Calculated properties

At the DFT-PBEsol level, Rb2CdFCl3 (Immm, no. 71) shows a mean atomic volume of 27.0 Å³ per atom. According to DFT-HSE06, Rb2K2SeS (Pmn21, no. 31) has a mean nearest-neighbour (NN) distance of selenium for a coordination number of 9 of 3.462 Å. At the r²SCAN+SOC level, Mg3CuAg2 (P4/mmm) (on the lattice of Mg3AuAg2) shows a N(E) within ~0.2 eV of E_F of 0.287 states/eV per atom. According to PET-OMat-S (machine-learned potential), PtAu3 (P4/mmm) has a mean atomic volume of 17.3 Å³ per atom. At the DFT-HSE06 level, Ga4Al3PAs6 (R3m, no. 160) (-1.5% uniaxial strain along [0001]) shows a unit-cell parameter a of 4.009 Å, a cell parameter along the c axis of 67.51 Å, a density ρ of 4.456 g/cm3, an avg. NN distance r_NN of 2.428 Å, a minimum first-shell distance around Ga of 2.360 Å and a d_max from Ga to its first coordination shell of 2.453 Å. According to HSE06+BSE, Li2ClBr (P-4m2, no. 115) (at 2 GPa) has a lowest direct exciton binding energy of 0.768 eV, a first bright exciton energy E_X of 5.744 eV and a RI at 589 nm (incl. excitons) of 1.842. According to r²SCAN+D3(BJ)-ATM, In4Al3P6As (Cm) (remark: doubtful: it includes the strain energy of another functional's geometry) has a formation energy of -0.51 eV per atom. At the PBEsol+DMFT level, Zr2VAl3 (R-3m) (-1.2% uniaxial strain along [0001]) shows a maximum long-time d-shell magnetic moment in the paramagnetic phase of 0.916 Bohr magnetons, a largest instantaneous d-electron local moment of 2.140 Bohr magnetons and a quasiparticle mass enhancement of 1.429. At the DFT-HSE06 level, MgPtPd2 (P4/mmm, no. 123) shows a N(E) within ~0.2 eV of E_F of 0.628 states/eV per atom and a mean carrier speed at the Fermi energy of 5.027 10⁵ m/s. At the PET-OMAD-S (machine-learned potential) level, ScAlN2 (R3m, no. 160) (+3% biaxial strain in the (0001) plane, other dimensions held) (remark: without LO-TO splitting) shows a highest optical phonon frequency at Γ of 645 1/cm. According to DFT-PBEsol, B20 RuGe (-3% uniaxial strain along [001]) (remark: without LO-TO splitting) has a highest optical phonon frequency at Γ of 305 1/cm. At the DFT-HSE06 level, D019 WCo3 (-3% biaxial strain in the (0001) plane, other dimensions held) shows a net spin moment of 0.63 μ_B/atom.